Computed values

- KFrBrCl in #10: HSE12 volume 41.4 Å³/atom
- IrNaTe2 in #164: MS2 calculated smallest direct gap 0.977 eV
- PbBrI in #166, at a pressure of 2 GPa: HSE06+D3 volume 35.9 Å³/atom
- chalcopyrite zinc silicon nitride, biaxially strained by -1% in the (001) plane: PET-OMAD-S (machine-learned potential) energy relative to the unstrained cell 1.735 meV/atom, mean in-plane stress, positive in tension -2.745 GPa